First-principles data

| Formula | Space group | Theory | Result |
|---|---|---|---|
| BeAl2P2 | P63/mmc | DFT-r2SCAN | DOS within ~0.2 eV of EF 0.072 states/eV per atom |
| ordered Sn₀.₂Ge₀.₈Se₀.₆Te₀.₄ | I4mm | LAK | effective mass of electrons 0.20 m₀ |